| Formula | Symmetry | Theory | Result |
|---|---|---|---|
| Y11Ta5O28 | Pm | r²SCAN | electron DOS effective mass 5.8 mₑ; effective density of states in the conduction band at 300 K 3.5e+20 cm⁻³; energy distance from the lowest conduction band to the next 0.00 eV; hole effective mass 2.8 mₑ; effective hole mass for density of states calculations 3.6 mₑ; effective DOS Nv (T = 300 K) 1.7e+20 cm⁻³ |
| NaWF6 | C2/m | r2SCAN+U | electron DOS effective mass 16 mₑ; effective density of states in the conduction band at 300 K 1.6e+21 cm⁻³; energy distance to the next-lowest conduction band with the same spin orientation 0.00 eV; energy separation to the opposite-spin conduction band minimum 0.48 eV; effective hole mass for density of states calculations 19 mₑ; effective DOS Nv (T = 300 K) 2.1e+21 cm⁻³ |
| Li2TlBiCl6 | R-3 | r2SCAN+rVV10 | electron DOS effective mass 1.0 mₑ; effective density of states in the conduction band at 300 K 2.6e+19 cm⁻³; energy distance from the lowest conduction band to the next 0.23 eV; hole effective mass 0.86 mₑ; effective hole mass for density of states calculations 0.82 mₑ; effective DOS Nv (T = 300 K) 1.9e+19 cm⁻³ |
| MgNiF5 | C2/c | r2SCAN+U | electron DOS effective mass 4.2 mₑ; effective density of states in the conduction band at 300 K 2.2e+20 cm⁻³; energy distance to the next-lowest conduction band with the same spin orientation 1.49 eV; hole effective mass 4.6 mₑ; effective hole mass for density of states calculations 5.0 mₑ; effective DOS Nv (T = 300 K) 2.8e+20 cm⁻³ |
| TlVCl4 | I4_1/amd | r2SCAN+U+rVV10 | electron DOS effective mass 11 mₑ; effective density of states in the conduction band at 300 K 9.5e+20 cm⁻³; energy distance to the next-lowest conduction band with the same spin orientation 0.00 eV; hole effective mass 2.2 mₑ; effective hole mass for density of states calculations 2.5 mₑ; effective DOS Nv (T = 300 K) 1e+20 cm⁻³ |
| Na2HgAuBr6 | P1 | r2SCAN+rVV10 | electron DOS effective mass 7.1 mₑ; effective density of states in the conduction band at 300 K 4.7e+20 cm⁻³; energy distance to the next-lowest conduction band with the same spin orientation 1.02 eV; hole effective mass 12 mₑ; effective hole mass for density of states calculations 12 mₑ; effective DOS Nv (T = 300 K) 1.1e+21 cm⁻³ |
| Rb2NpF8 | I4/mmm | r²SCAN | electron DOS effective mass 30 mₑ; effective density of states in the conduction band at 300 K 4e+21 cm⁻³; energy distance to the next-lowest conduction band with the same spin orientation 0.00 eV; energy separation to the opposite-spin conduction band minimum 0.76 eV; effective hole mass for density of states calculations 18 mₑ; effective DOS Nv (T = 300 K) 1.9e+21 cm⁻³ |
| C20H22MnN12O4 | P-1 | r2SCAN+rVV10 | electron DOS effective mass 2.6 mₑ; effective density of states in the conduction band at 300 K 1.1e+20 cm⁻³; energy distance to the next-lowest conduction band with the same spin orientation 0.22 eV; energy separation to the opposite-spin conduction band minimum 0.01 eV; effective hole mass for density of states calculations 14 mₑ; effective DOS Nv (T = 300 K) 1.3e+21 cm⁻³ |
| Ba3CaRe2N6 | P-3m1 | r²SCAN | electron DOS effective mass 2.0 mₑ; effective density of states in the conduction band at 300 K 7.1e+19 cm⁻³; energy distance from the lowest conduction band to the next 0.00 eV; hole effective mass 1.7 mₑ; effective hole mass for density of states calculations 1.7 mₑ; effective DOS Nv (T = 300 K) 5.6e+19 cm⁻³ |
| H2SO5 | Pbca | r2SCAN+rVV10 | electron DOS effective mass 7.3 mₑ; effective density of states in the conduction band at 300 K 5e+20 cm⁻³; energy distance from the lowest conduction band to the next 0.00 eV; hole effective mass 5.5 mₑ; effective hole mass for density of states calculations 5.1 mₑ; effective DOS Nv (T = 300 K) 2.9e+20 cm⁻³ |
| MnIn2Cl4 | Pbam | r2SCAN+U+rVV10 | electron DOS effective mass 0.80 mₑ; effective density of states in the conduction band at 300 K 1.8e+19 cm⁻³; energy distance to the next-lowest conduction band with the same spin orientation 0.12 eV; hole effective mass 0.44 mₑ; effective hole mass for density of states calculations 0.45 mₑ; effective DOS Nv (T = 300 K) 7.5e+18 cm⁻³ |
| Sr3As4S9 | Pna2_1 | r²SCAN | electron DOS effective mass 1.5 mₑ; effective density of states in the conduction band at 300 K 4.5e+19 cm⁻³; energy distance from the lowest conduction band to the next 0.00 eV; hole effective mass 8.4 mₑ; effective hole mass for density of states calculations 6.0 mₑ; effective DOS Nv (T = 300 K) 3.7e+20 cm⁻³ |
| Ba4SrBr10 | I4/m | r2SCAN+rVV10 | electron DOS effective mass 1.1 mₑ; effective density of states in the conduction band at 300 K 2.8e+19 cm⁻³; energy distance from the lowest conduction band to the next 0.23 eV; hole effective mass 1.0 mₑ; effective hole mass for density of states calculations 3.4 mₑ; effective DOS Nv (T = 300 K) 1.6e+20 cm⁻³ |
| BaErReN4 | P2_1/m | r²SCAN | electron DOS effective mass 3.0 mₑ; effective density of states in the conduction band at 300 K 1.3e+20 cm⁻³; energy distance from the lowest conduction band to the next 0.40 eV; hole effective mass 2.2 mₑ; effective hole mass for density of states calculations 3.9 mₑ; effective DOS Nv (T = 300 K) 1.9e+20 cm⁻³ |
| tetragonal silver tantalate | - | r²SCAN | electron DOS effective mass 1.3 mₑ; effective density of states in the conduction band at 300 K 3.9e+19 cm⁻³; energy distance from the lowest conduction band to the next 0.00 eV; hole effective mass 1.3 mₑ; effective hole mass for density of states calculations 1.8 mₑ; effective DOS Nv (T = 300 K) 6.2e+19 cm⁻³ |
| NaC10NF14 | P-1 | r2SCAN+rVV10 | electron DOS effective mass 1.2 mₑ; effective density of states in the conduction band at 300 K 3.2e+19 cm⁻³; energy distance from the lowest conduction band to the next 0.35 eV; effective hole mass for density of states calculations 23 mₑ; effective DOS Nv (T = 300 K) 2.7e+21 cm⁻³; energy separation ΔE to the next valence band 0.06 eV |